Calculated properties

elementary step cyclo[C(C(CH2)2)CCHC(CH3)CHCH]* -> cyclo[C(C(CH)(CH2))CCHC(CH3)CHCH]* + H* on the Ru(10-15) surface / r²SCAN+rVV10//rev-vdW-DF2 (remark: not checked against measurements) / reaction energy (each species adsorbed separately) -0.41 eV
loss of one H atom from adsorbed CHCHC(C)O to the Mo(321) surface, leaving CCHC(C)O* and H* / r²SCAN+rVV10//rev-vdW-DF2 (remark: not checked against measurements) / reaction energy (each species adsorbed separately) -0.41 eV